First-principles data

Within rev-vdW-DF2, the reaction SiHI3* → SiHI2* + I* on Ru/Si-terminated CsCl-type RuSi(110) (remark: it probably has a faster way to split; DFT didn't follow the whole path) is found to have a I-Si distance in the transition state (breaking bond) of 2.53 Å, a magnitude of the transition state's imaginary frequency (rigid slab) of 18 cm-1, a net Bader charge on the adsorbate in the transition state of 0.12 e and a zero-point correction to the forward barrier of -0.01 eV.